La2Cu2AlInGa4 (Pmm2), -0.75% biaxial strain in the (100) plane
functional: mBEEF
mean atomic volume: 19.5 A^3/atom

Ti$_6$CoPt (I4/mmm), +2% (001) biaxial strain, out-of-plane dimension fixed
functional: HSE06
strain energy per atom: 13.11 meV per atom
mean in-plane stress σ$_∥$ (positive = tensile): 6.533 GPa